Computed values

[PBEsol] rutile-type CaBr₂(001) surface, 11.0 Å slab: theoretical energy gap = 4.31 eV
[r2SCAN] hexagonal InBi(11-20) surface (P6₃/mmc), 8.7 Å slab: theoretical energy gap = 0.00 eV